Simulation summary

According to ωB97X-D3(BJ), the gas-phase abstraction Pt(CH3)2(cod) + NH2 → Pt(CH2)(CH3)(cod) + NH3 (cod: 1,5-cyclooctadiene) has a r(C–H) of the reacting bond in the first reactant of 1.10 Å, a Mayer bond index for the C-H bond that reacts in the first reactant of 0.96, a q_Hirshfeld(Pt) in the first reactant of 0.36 e and a Hirshfeld atomic charge of the carbon at the reaction centre in the first reactant of -0.27 e.
According to ωB97X-D3(BJ), the abstraction SiH3N(CH3)2(g) + Br(g) → SiH3N(CH2)(CH3)(g) + HBr(g) has a r(C–H) of the reacting bond in the first reactant of 1.11 Å, a Mayer bond index for the C-H bond that reacts in the first reactant of 0.96 and a Hirshfeld atomic charge of the carbon at the reaction centre in the first reactant of -0.06 e.